crystal  space group  case  method  remark  result
CoSi$_3$Zr  Cmmm  -  DFT (r2SCAN)  -  lattice constant a 3.835 Å; lattice constant b 20.44 Å; lattice constant c 3.788 Å; density 5.243 g/cm³; mean distance to the nearest neighbour 2.311 Å; shortest distance between two atoms 2.146 Å
Co8Fe5RuNi2  Fmm2  -  hybrid DFT (HSE06)  -  calculated band gap 0.00 eV
KAg3ZrS4  P-43m  -  DFT (r2SCAN)  -  density 3.929 g/cm³; mean distance to the nearest neighbour 2.551 Å; lattice constant a 6.266 Å; mean distance from S to its 5 nearest neighbours 2.662 Å
RuSc$_6$SeTe  P$\bar{6}$  -  DFT (PBEsol)  -  density of states within about 0.4 eV of the Fermi level 0.971 states/eV per atom; energy of mixing from Sc6RuSe2 and Sc6RuTe2 in the P-62m structure 5.756 meV/atom
FeGe2  I4/mcm  Rh substituting for Ge, 1 in 16  hybrid DFT (HSE06)  -  density of states within about 0.4 eV of the Fermi level 0.286 states/eV per atom; spin polarisation near the Fermi level 4.50 %; net spin moment of the cell 17.78 μB; largest spin moment on one atom 2.675 μB
B$_6$Nb$_2$Y  -  slab cut parallel to the (10$\bar{1}$0) plane, ~14 Å slab cut parallel to {11-20} of the hexagonal parent structure, with Ta occupying the outermost Nb sites  hybrid DFT (HSE06)  -  density of states within about 0.2 eV of the Fermi level 0.149 states/eV per atom
WMo2Al  P42/mmc  neutral Mo-on-Al antisite, 32-atom cell  DFT (PBEsol)  -  density of states within about 0.4 eV of the Fermi level 0.510 states/eV per atom
SrPt2Zn4  P42/mnm  neutral Sr interstitial, 28-atom cell  DFT (r2SCAN)  -  density of states within about 0.4 eV of the Fermi level 0.276 states/eV per atom
RhPt6Au  P4/mmm  -  DFT (r2SCAN)  -  lattice constant a 3.962 Å; lattice constant c 7.848 Å
As$_2$La$_4$PSb  Cmmm  -  SevenNet-l3i5 (machine-learned potential)  -  bulk modulus 64 GPa
MnO$_{14}$Sn$_2$Sr$_6$Ti  Amm2  -  DFT (PBEsol)  -  mean electron mass 0.69 electron masses
ilmenite-type zinc metatitanate  R$\bar{3}$  Ag incorporated on the Zn sublattice (AgZn), site fraction 1/8  DFT (LDA)  -  net spin moment of the cell 1 μB; largest spin moment on one atom 0.387 μB
MgRh6Si4  P-6m2  Ge substituting for Si (9-fold site), 1 in 12  DFT (r2SCAN)  -  density of states within about 0.4 eV of the Fermi level 0.367 states/eV per atom
Al$_2$In$_3$N$_3$P$_2$(010) surface  Cm  7.2-Å-thick slab  hybrid DFT (HSE06)  -  electron affinity 3.92 eV
BrCl$_3$Nb  C2/m  -  MACE-MPA-0+D3(BJ) (machine-learned potential)  -  volume 26.9 Å³ per atom
N$_3$SiTi$_4$  P6$_3$/mmc  -  SOGGA  -  energy of formation -1.69 eV per atom
In2GaSb3  C2/m  -  DFT (PBEsol)  without LO-TO splitting  top optical phonon 149 cm⁻¹
CsH  P63/mmc  (10-10) surface, 7.4 Å film  hybrid DFT (HSE06)  -  ionization potential 2.82 eV
Bi$_3$InS$_6$(010) surface  P2$_1$/m  8.0-Å-thick slab  DFT (LDA)  -  calculated band gap 1.16 eV
Ag2CuSbSe4  I-42m  (100) surface, 8.6 Å film  DFT (r2SCAN)  -  work function 5.08 eV
Mg$_5$Pd  P4/mmm  -  SevenNet-0 (machine-learned potential)  -  volume 20.4 Å³ per atom
RhSi$_3$Y$_2$  P6$_3$/mmc  Ca incorporated on the Y sublattice (CaY) (next to 12 Si), site fraction 1/8  DFT (r2SCAN)  -  density of states within about 0.4 eV of the Fermi level 0.307 states/eV per atom
Al2AsSb  R-3m  -  DFT (r2SCAN)  -  density of states within about 0.4 eV of the Fermi level 0.324 states/eV per atom
BeF$_3$Rb(001) surface  P2$_1$2$_1$2$_1$  6.3-Å-thick slab  DFT (r2SCAN)  -  calculated band gap 7.35 eV